First-principles data

- amorphous SiO2 with 4.1 OH/nm², band of the bend of OH bonded to Si (the higher in wavenumber of 2 such; one mode per cell) at the reacting site after the step O-H* + O-Ru(C5H5)* → (O)2Ru* + CpH (earlier: RuCp2 binds at O-H and loses Cp as CpH), cell area 1.5 nm²: r2SCAN+rVV10 (remark: such values missed their lab check in r2SCAN+rVV10; one small patch, and a learned potential made the glass; the product may have lower forms) ν̃_harm 1103 1/cm